CCSD(T)//ωB97X-D3(BJ) run on cleavage of the WSCl–Cl bond in gas-phase WSCl2 (remark: not checked against measurements; a ground state's spin is unsure) finished: bond dissociation energy at 0 K = 4.46 eV
hybrid DFT (HSE06) run on an O dangling bond (backed by one Si) with added H near the interface of SiO2 on Si(001) (model 3), 5.4 Å into the amorphous SiO2 from interface 1 (remark: one site in one model; a lower structure may be missing; this method missed its lab check) finished: ΔE_pass (molecular H2 reference, EF at Si midgap, negative if exothermic) = -2.49 eV
PBE0-D3(BJ)//ωB97X-D3(BJ) run on gas-phase ion-pair formation e⁻ + In(OEt) → In⁺ + OEt⁻ + e⁻ (remark: not checked against measurements) finished: 0 K thermochemical threshold energy = 7.57 eV
HSE06 ΔSCF on r2SCAN geometries run on β-silicon nitride, C(Si)–O(i) center, charge -2, atom: O with 1 C at 1.23 Å, part of the defect (remark: such values missed their lab check) finished: ΔEB(O 1s) relative to O_N (q = +1) = -4.08 eV
ωB97X-D3(BJ) run on the product complex of the gas-phase abstraction MoO2Br2 + CH3 → MoO2Br + CH3Br, doublet finished: entropy with respect to the infinitely separated reactants (298 K, 1 bar) = -123.9 J/(mol K), net charge of the first reactant fragment from Hirshfeld population analysis = -0.18 e, fragment spin population of reactant 1 = 0.98
harmonic transition-state theory on rev-vdW-DF2 run on surface decomposition of CCN* to C2* + N* on the Si termination of NbSi2(10-12) (remark: this method missed its lab check on barriers; the surface itself rearranges) finished: log10 k_fwd (s⁻¹) at 200 °C = 1.6, log10 k_fwd (s⁻¹) at 300 °C = 3.7, log10 k_fwd (s⁻¹) at 400 °C = 5.1, log10(k_rev/s⁻¹) at 300 °C, per site at unit coverages = 1.8
PBEsol on HSE06 geometries run on SiO2/4H-SiC stack with (0001) and (000-1) interfaces, model's 11 Si atoms bonded to three C and one O in the 4H-SiC in a stack (remark: atoms' shifts narrowly missed their lab check; one small model of the interface; the frozen core made Si's shifts 12% too large in test molecules) finished: mean initial-state Si 2p binding-energy shift (relative to the mean line inside the 4H-SiC) = 0.24 eV, lowest initial-state Si 2p binding-energy shift (relative to the mean line inside the 4H-SiC) = -0.08 eV, highest initial-state Si 2p binding-energy shift (relative to the mean line inside the 4H-SiC) = 0.52 eV
DD-RSH-CAM run on zinc-blende silicon carbide, Co(i) finished: nearest-neighbour Co–Si distance, charge state +2 = 2.10 angstrom, nearest-neighbour Co–C distance, charge state +1 = 1.82 angstrom, nearest-neighbour Co–C distance, charge state 0 = 1.96 angstrom
r2SCAN+rVV10 run on clean W(110), C atom (bonded to 3 H and Si; one of 3 alike) of intact adsorbed SiMe3Cl, θ = 0.88 nm⁻² (remark: at best metastable, as a reacted form is lower) finished: d_min(C–H) = 1.09 angstrom, longest C-H bond distance = 1.10 angstrom, length of the C–Si bond = 1.85 angstrom, Δz above the uppermost heavy atom of the adsorbate-free surface = 3.6 angstrom
r2SCAN-D4//ωB97X-D3(BJ) run on gas-phase dissociative ionization e⁻ + SnF4(NCMe) → SnF4⁺ + MeCN + 2 e⁻, NCMe: acetonitrile (remark: not checked against measurements) finished: 0 K thermochemical threshold energy = 14.43 eV
hybrid DFT (HSE06) run on F_O defect in an MIM stack of orthorhombic Hf0.5Zr0.5O2 between W(001) electrodes, interface #1, 2.1 Å from the electrode's outermost atomic layer, first shell of 2 Hf and 1 W, 7.5×10¹³/cm² (remark: one site in one model; only its sign was checked against measurements) finished: shift of the metal/oxide barrier for electrons (positive toward higher effective work function) = -0.09 eV
r2SCAN on HSE06 geometries run on cubic diamond (carbon), F(C), charge +2, spin 1/2, about C3v symmetry, nucleus: C with 1 F at 1.46 Å and 3 C at 1.51 Å, 2.93 Å from the atom with the most spin finished: atomic spin population (Voronoi partitioning) = 0.045 electrons
LAK on r2SCAN geometries run on amorphous In-Ga-Zn-O (In:Ga:Zn = 2:3:1), O atom (bonded to 1 In and 2 Ga; 3.66 Å from the defect) at interstitial H (charge +1; as a hydroxyl; nearest metals Ga at 2.4 Å, In at 2.6 Å, In at 2.9 Å, Zn at 3.0 Å and Ga at 3.1 Å) (remark: such values missed their lab check; a learned potential made the glass; includes a lasting rearrangement of the glass) finished: oxygen-17 quadrupolar coupling C_Q = 5.01 MHz
ωB97X-D3(BJ) run on exit-channel complex of the gas-phase Al(CH3)2Cl + Si2H6 → Al(SiH3)(CH3)2 + SiH3Cl silylation, total electron spin 0 finished: entropy with respect to the infinitely separated reactants (298 K, 1 bar) = -143.6 J/(mol K), net charge of the first reactant fragment from Hirshfeld population analysis = -0.03 e
ωB97X-D3(BJ) run on gas-phase ligand exchange between MoOF4 and Al(CH3)3 to form MoO(CH3)F3 and Al(CH3)2F finished: r(Mo–F) of the reacting bond in the first reactant = 1.84 angstrom, MBO(Mo–F) for the reacting bond in the first reactant = 0.90, Mo Hirshfeld charge (first reactant) = 1.13 e, Al–C interatomic distance for the bond undergoing reaction in the second reactant = 1.96 angstrom, Al–C Mayer bond order in the second reactant (reacting bond) = 1.05, Hirshfeld charge at the Al center of the second reactant = 0.59 e
DFT (r2SCAN) run on Zr4Al3 in P6/mmm, Zr vacancy, the 2d Zr site finished: defect relaxation volume (189-site supercell) = -3.6 Å3, separation between the vacancy center and the closest zirconium atom = 3.13 angstrom
HSE06 ΔSCF on r2SCAN+rVV10 geometries run on α-cristobalite SiO2(101) with 4.9 single silanols per nm², Al atom (in C3H8AlO2; bonded to 2 O, and to 2 O of the surface) of the adsorbed product of the step O-AlMe(OiPr)* + H2O → O-Al(OH)(OiPr)* + CH4 (earlier: AlMe2(OiPr) monomer binds at O-H and loses Me as CH4), coverage 0.61 per nm² (remark: not checked against measurements; the product may have lower forms) finished: Al 2p3/2 core-level shift relative to Al bonded to O and 2 C in gas-phase AlMe2(OiPr) = 0.47 eV
r2SCAN+rVV10 with PBEsol's Born charges and ε∞ run on rutile cell of 8 TiO2 formula units with 2 Ti replaced with Sc and 1 O atom removed, epitaxial (110) film at 0% biaxial strain, lowest in energy of the configurations tested, Imm2, referred to ideal rutile axes, a ≤ b, mechanically clamped monodomain at 0 K (remark: this method missed its lab check; for one orientation of the dopants; undoped rutile TiO2 comes out much too soft) finished: min. principal dielectric constant (static) = 19.1, middle principal value of the diagonalised static permittivity tensor = 39.3, highest principal value of the static permittivity tensor = 55.7
hybrid DFT (HSE06) run on BN in F-43m, interstitial B, charge 0, spin 1/2, about C2v symmetry, nucleus: B with 1 N at 1.28 Å and 2 B at 1.55 Å, part of the defect, 1.28 Å from the atom with the most spin (remark: in a test radical the isotropic part was over 25% off the all-electron value) finished: principal ¹¹B hyperfine coupling constant of smallest magnitude = -12.8 MHz, principal ¹¹B hyperfine coupling constant with the second-largest absolute value = -60.6 MHz, ¹¹B hyperfine tensor eigenvalue of largest magnitude = -68.4 MHz, part of the ¹¹B hyperfine constant a_iso due to core-electron spin polarization = -19.4 MHz
binary-encounter-Bethe (BEB) theory on Hartree-Fock orbitals with an ωB97M-V threshold run on gaseous Hf(SiH3)Cl3, name: trichloro(silyl)hafnium (remark: not checked against measurements; Hartree-Fock's electronic state may differ from DFT's) finished: ionization rate constant Kiz for Maxwellian electrons at Te = 2 eV = 3.2e-16 m³/s, ionization rate constant Kiz for Maxwellian electrons at Te = 3 eV = 3e-15 m³/s, ionization rate constant Kiz for Maxwellian electrons at Te = 5 eV = 2.2e-14 m³/s, ionization rate constant Kiz for Maxwellian electrons at Te = 10 eV = 1.2e-13 m³/s
B2GP-PLYP-D3(BJ)//ωB97X-D3(BJ) run on reaction Sb(CF3)(g) + e⁻ → Sb(g) + CF3⁺(g) + 2e⁻ (remark: not checked against measurements) finished: 0 K thermochemical threshold energy = 11.05 eV
PBE0-D3(BJ)/SMD//B3LYP-D4 run on the aqueous cleavage of the Si-F bond of Si(SiH3)3-F (a cluster model of silicon after a halogen's etch) by HO2⁻ (keeping its O-O bond), 3 further explicit waters, etchant at 1 mol/L, associative path (remark: this method missed its lab check) finished: ΔG‡ at 25 °C (maximum rise in G from the reactants or any prior on- or off-path minimum) = 42.7 kJ/mol, log₁₀(k_TST/s⁻¹) per bond (25 °C, [etchant] = 1 M) = 5.3
rev-vdW-DF2//r2SCAN+rVV10 run on HNMe2 adsorbed on hydroxylated bixbyite In2O3(111), with 3.4 bridging OH per nm², molecular adsorption, coverage 0.56 nm⁻² (remark: not checked against measurements) finished: E_slab+ads − E_slab − E_ads,free = -1.17 eV
DFT (r2SCAN) run on AlN (aluminum nitride), vanadium substitutional on Al, neutral defect with 2 unpaired electrons finished: shortest V–N distance around V (×3) = 1.97 angstrom, harmonic vanadium–nitrogen stretch constant for the 3 closest nitrogen atoms = 9.7 eV/Å², V–N distance (4th nearest N atom) = 2.02 angstrom, bond-stretching force constant k between V and its 4th closest N atom = 7.3 eV/Å²
DD-r2SCAN run on baddeleyite-type hafnium oxide, S(O), O site surrounded by 3 Hf atoms averaging 2.08 Å away, m_tot(q = +8) = 0 μB, m_tot(q = +7) = 1 μB (remark: it has rearranged away from the named sites; the same atoms are lower as another defect; one charge is never the lowest (negative U); an unsure charge correction; such values missed their lab check) finished: photon energy of vertical emission on electron capture at charge +8, if radiative = 2.06 eV
rev-vdW-DF2 run on reaction Mo((CH3)3CN)2(N(CH3)2)2* + O* → Mo((CH3)3CN)2(CH3NCH2)(N(CH3)2)* + OH* on Mo(110) finished: C–H distance in the transition state, breaking bond = 1.51 angstrom, hydrogen-oxygen distance in the activated complex (bond being formed) = 1.20 angstrom, modulus of the imaginary harmonic frequency of the transition structure on a rigid slab = 1215 cm⁻¹, q_ads(TS), net Bader charge = -2.55 e, E_ZPE(TS) − E_ZPE(IS) = -0.14 eV
DFT (r2SCAN) run on chlorine substituting for oxygen in amorphous indium gallium oxide with In:Ga = 1:1, at an O position whose bonds measured 1.84 and 1.84 Å to Ga and 2.18 Å to In before the defect was introduced (remark: a learned potential made the glass; not checked against measurements; one site in one model) finished: energy of reaction of ½Cl2 with the oxygen vacancy of charge 0 to give a filled site of charge +1 (Fermi level at the bottom of the conduction band, negative if energetically favourable) = -2.14 eV, energy of reaction of ½Cl2 with the oxygen vacancy of charge +2 to give a filled site of charge +1 (Fermi level at the bottom of the conduction band, negative if energetically favourable) = -1.64 eV
harmonic transition-state theory on r2SCAN+rVV10//rev-vdW-DF2 run on CH3C(O)O(ads) → CH2C(O)O(ads) + H(ads) on the Ru(0001) surface (remark: the same calculation in rev-vdW-DF2 missed its lab check on barriers) finished: log10 k_fwd (s⁻¹) at 200 °C = 5.6, log10 k_fwd (s⁻¹) at 300 °C = 6.7, log10 k_fwd (s⁻¹) at 400 °C = 7.5, log10(k_rev/s⁻¹) at 300 °C, per site at unit coverages = 6.2
DFT (r2SCAN) run on amorphous In-Ga-Zn-O (In:Ga:Zn = 5:1:6), Zn atom (bonded to 4 O; 3.95 Å from the defect) at an O vacancy (charge 0; the missing O was bonded to 2 In, 1 Ga and 1 Zn; nearest metals Ga at 1.6 Å, In at 1.8 Å, Zn at 2.3 Å, In at 2.7 Å and In at 3.5 Å) (remark: not checked against measurements; a learned potential made the glass; with the core hole its sign may differ) finished: ΔEB(Zn 1s, initial state) with respect to the pristine-film Zn average = -0.13 eV, ΔEB(Zn 1s, initial state) with respect to the same site in the defect-free cell = 0.07 eV
r2SCAN+rVV10 run on CF3 adsorbed on the hydroxylated α-Al2O3 (0001) surface (15.3 bridging OH nm⁻²), molecular adsorption, coverage 0.73 nm⁻² (remark: not checked against measurements) finished: E_slab+ads − E_slab − E_ads,free = -0.32 eV
HSE06 on r2SCAN geometries run on amorphous In-Ga-Zn-O (In:Ga:Zn = 10:1:1), O atom (bonded to 4 In; 3.01 Å from the defect) at an O vacancy (charge +2; the missing O was bonded to 3 In; nearest metals In at 1.7 Å, In at 2.3 Å, In at 2.4 Å, In at 3.1 Å and In at 3.3 Å) (remark: such values missed their lab check; a learned potential made the glass; includes a lasting rearrangement of the glass; the sign means little, as η is near 1) finished: oxygen-17 quadrupolar coupling C_Q = 2.70 MHz
LAK + Boltzmann transport with a constant mean free path run on 1T-cobalt ditelluride, r²SCAN geometry (remark: the same calculation in r2SCAN missed its lab check; without dispersion, so weakly bound layers or chains may lie too far apart; so anisotropic that a polycrystal's value can lie far from the mean) finished: effective carrier density derived from the magnitude of the averaged Hall coefficient at 295 K = 1.93 ×10²² cm⁻³, Hall mobility at 295 K normalized to a 1 nm mean free path = 2.01 cm²/(V s)